We ran GGA-PBEsol on the band of the C-C stretch of CH bonded to two C and Hf (the lower in wavenumber of 2 such; 2 modes per cell) at the reacting site after the step O-Hf(C5H5)2Cl* + H2O → O-Hf(C5H5)2(OH)* + HCl (earlier: HfCp2Cl2 binds at O-H and loses Cl as HCl) on OH-terminated α-cristobalite SiO2(101) with 4.9 single Si-OH groups per nm² (supercell cross-section 1.6 nm²) (remark: not checked against measurements; another conformer than in r2SCAN+rVV10; the product may have lower forms; rough, from few k-points) and found that its IR intensity per cell summed over both in-plane directions is 20 km/mol.